First-principles data

When SrLa2Cu6 (P6/mmm) is calculated with GGA-PBEsol, the mean density of states in a window of roughly ±0.4 eV centred on EF is 0.596 states/eV per atom.
When calcium incorporated on the lanthanum sublattice in LaY2AlO6 (Pmn21) (substitution level 1/4) is calculated with r²SCAN, the cell parameter a is 8.826 Å, the b-axis lattice constant is 5.584 Å, the unit cell dimension c is 5.584 Å, the average nearest-neighbor distance at the 5-coordinate dopant site is 2.329 Å and the per-atom volume change ΔV/V0 is -1.132 %.
When phosphorus incorporated on the sulfur sublattice (site 1 of 5) in Cs2Ba3Cu2Sb2S10 (P-1) (substitution level 1/20) is calculated with HSE, the substitution energy is 1.90 eV.
When Au substituting for Pt (10-fold site) in Pt3Si (Pnma) (4.17% Au) is calculated with r²SCAN, the cell parameter a is 5.713 Å, the b-axis lattice constant is 7.537 Å, the unit cell dimension c is 5.551 Å, the average nearest-neighbor distance at the 2-coordinate dopant site is 2.494 Å and the per-atom volume change ΔV/V0 is 0.640 %.
When a (001)-oriented surface of NaCuZrTe3 (Pnma) (slab thickness = 10.8 Å) is calculated with r²SCAN, the conduction band minimum below the vacuum level is 4.24 eV.
We ran BLYP on Sn substituting for Si in a sheet of SiTe2 (1 in 8) (remark: doubtful) and found that its conduction band minimum below the vacuum level is 3.66 eV.
We ran GGA-PBEsol on MgZrRuRh (F-43m) and found that its formation energy is -0.52 eV atom⁻¹.
When the neutral hydrogen interstitial in Ti3IrO (I4/mcm) (30-atom host supercell) is calculated with HSE, the mean density of states in a window of roughly ±0.4 eV centred on EF is 0.508 states/eV per atom.
We ran GGA-PBEsol on NdNiSb2 (P4/nmm) (remark: doubtful) and found that its unit cell dimension c is 9.558 Å.
We ran rVV10 on a nanosheet of ZrSn2S6 (P-31m) (2 ML) and found that its CBM effective mass is 0.42 m0.
We ran r²SCAN on aluminum incorporated on the vanadium sublattice (9-fold site) in SrV3O7 (Pmmn) (substitution level 1/12) and found that its cell parameter a is 5.225 Å, its b-axis lattice constant is 10.46 Å, its unit cell dimension c is 5.380 Å, its mean distance between the dopant and the closest atom is 1.719 Å and its per-atom volume change ΔV/V0 is -1.724 %.
We ran GGA-PBEsol on yttrium incorporated on the lanthanum sublattice (next to 6 Te) in La4Te3S (R-3m) (substitution level 1/16) and found that its mean density of states in a window of roughly ±0.4 eV centred on EF is 0.621 states/eV per atom.
We ran LDA on a (11-20)-oriented surface of NiAgCu2 (R-3m) (slab thickness = 3.9 Å) and found that its mean density of states in a window of roughly ±0.2 eV centred on EF is 0.719 states/eV per atom, its spin polarization near the Fermi level is -44.32 % and its highest spin magnetic moment among all atomic sites is 0.579 Bohr magnetons.
We ran GW (G₀W₀@r2SCAN) on MgCd2SnO4 (Amm2) and found that its theoretical E_gap (HOMO-LUMO) is 1.345 eV.
We ran PET-OMat-S (machine-learned potential) on RuRhNiAl3 (P4mm) and found that its formation energy is -0.82 eV atom⁻¹.
We ran r2SCAN+SOC on Pt2PdGe4 (R-3m) (remark: doubtful: it includes the strain energy of another functional's geometry) and found that its formation energy is -0.32 eV atom⁻¹.
When a (010)-oriented surface of IrPtGe2 (P21/m) (slab thickness = 5.5 Å) is calculated with WC, the theoretical Eg is 0.00 eV.
When Zr8Bi (I4/mmm) is calculated with SevenNet-l3i5 (machine-learned potential), the formation energy is -0.05 eV atom⁻¹.
We ran LDA on MnAlB (C2/m) and found that its theoretical Eg is 0.00 eV.
We ran GGA-PBEsol on the (010) surface of La2I5 (P21/m) (8.6 Å film) and found that its theoretical minimum direct band gap is 0.331 eV.
When a (110)-oriented surface of Zr4WZn3 (P4/mmm) (slab thickness = 11.8 Å) is calculated with GGA-PBEsol, the specific surface energy is 1.96 J m-2.
When the neutral hydrogen interstitial in In4NP2As (Pmm2) (32-atom host supercell) is calculated with HSE, the mean density of states in a window of roughly ±0.4 eV centred on EF is 0.104 states/eV per atom.
When Ba2Pd2Se3S (Pm) is calculated with PET-OMat-S+D3(BJ) (machine-learned potential), the formation energy is -1.17 eV atom⁻¹.
We ran r²SCAN on a neutral phosphorus monovacancy (next to 3 Ga and 1 In) in In2GaPAs2 (Pm) (24-atom host supercell) and found that its average displacement of first-nearest-neighbor atoms away from the defect site is -0.069 Å and its max. displacement of host atoms is 0.826 Å.
When MoBr4 (C2/m) is calculated with r2SCAN+rVV10, the theoretical Eg is 0.00 eV.
We ran r²SCAN on a (11-20)-oriented surface of UCu2As2 (P-3m1) (slab thickness = 4.0 Å) and found that its electron work function is 4.26 eV.
We ran HISS on a neutral selenium self-interstitial in CaCu2Sb2O4Se2 (I4/mmm) (44-atom host supercell) and found that its mean density of states in a window of roughly ±0.4 eV centred on EF is 0.199 states/eV per atom.
We ran r²SCAN on Ti2Co (I4/mmm) and found that its cell parameter a is 3.003 Å, its unit cell dimension c is 9.608 Å, its crystallographic density Dx is 5.927 g/cm^3, its nearest-neighbor distance averaged over all atoms is 2.593 Å and its mean nearest-neighbour (NN) distance of cobalt for a coordination number of 8 is 2.593 Å.
When Mg2AgGaSe4 (I-42m) is calculated with HSE, the CBM effective mass is 0.17 m0.
When a (010)-oriented surface of MoRuAl4 (Cmmm) (slab thickness = 12.7 Å) is calculated with vdW-DF-cx (remark: doubtful: it includes the strain energy of another functional's geometry), the specific surface energy is 1.36 J m-2.
We ran GGA-PBEsol on indium incorporated on the germanium sublattice in tungsten digermanide (WGe2) (I4/mmm) (substitution level 1/18) and found that its mean density of states in a window of roughly ±0.4 eV centred on EF is 0.288 states/eV per atom.
When germanium incorporated on the phosphorus sublattice in H3Sn2PCO3Cl2 (P-1) (substitution level 1/4) is calculated with rVV10, the cell parameter a is 4.668 Å, the b-axis lattice constant is 6.223 Å, the unit cell dimension c is 13.61 Å, the average nearest-neighbor distance at the 3-coordinate dopant site is 1.816 Å and the per-atom volume change ΔV/V0 is 1.030 %.